| compound | symmetry | functional | density ρ [g cm⁻³] | energy relative to the most stable decomposition products [meV per atom] | cohesive energy E$_{c}$ [eV atom⁻¹] |
|---|---|---|---|---|---|
| AlGaCu$_{2}$O$_{4}$ | P-3m1, no. 164 | r2SCAN | 5.75 | 10 | 5.09 |